r2SCAN, averaged at 300 K, over all directions run on Ge1 In2 N4 Zn1 [Pc] finished: mean hole mass = 0.97 mₑ
r2SCAN, averaged at 300 K, over all directions run on ZnBeSi2N4 [I-4] finished: mean hole mass = 2.19 mₑ